Compound  Symmetry  Case  Functional  Remark  Net moment [μB/atom]
AgNi2VS4  #111  biaxial ε_∥ = +2%, (001) plane  LDA  doubtful: the smearing may have much effect on the result  0.00
IrAlO4  #47  Pmmm ordering, 0% unlike pairs  HSEsol  -  0.12